Calculated properties

[r²SCAN+rVV10 on rescaled rev-vdW-DF2 geometries] migration of atomic hydrogen into the Ru(101̄5) stepped surface, H coverage 9.9 nm⁻² (10 per cell), least strongly bound atom, lowest-energy adsorption site → lowest-energy subsurface site (depth ≤ 2.15 Å), others stay on the surface (remark: not checked against measurements): overall barrier (without zero-point energy) = 1.17 eV
[RPBE//r²SCAN+rVV10] α-cristobalite SiO₂(101) with 4.9 single Si-OH groups per nm², reaction O-Cr(acac)2* + H2O → O-Cr(OH)(acac)* + Hacac (co-reactant's ligand exchange; following O-H* + Cr(acac)3 → O-Cr(acac)2* + Hacac; the grafted Cr is bonded to one O and one OH of the surface), 1.63 nm² surface cell (remark: r2SCAN+rVV10 missed its lab check on barriers; a lower path may exist; the path ends above the lowest product, and the step's own rise may be far lower; the saddle may be that of another motion): overall barrier (largest rise from any state to a later one, desorption included) = 1.44 eV